the gas-phase silylation ScCl3 + SiHCl3 → Sc(SiCl3)Cl2 + HCl by ωB97X-D3(BJ) => Δ_rS(298 K, 1 bar) -6.5 J/(mol K), ZPE contribution to the enthalpy of reaction -7.3 kJ mol⁻¹
bare TiC(100), reaction HfCl4 → HfCl3* + Cl* at a full inhibitor layer of butanethiol (bound by BuSH → C4H9S* + H*; 2.5 per nm²), less one molecule per cell,, 1.21 nm² cell by rev-vdW-DF2//r2SCAN+rVV10 (remark: not checked against measurements) => transition-state energy relative to the separated reactants -1.53 eV, transition-state energy relative to the adsorbed state 1.16 eV, shift of the transition-state energy by the inhibitor, inhibited less uninhibited surface, each at its best site -0.59 eV, adsorbed-product state energy with respect to the isolated reactants -1.58 eV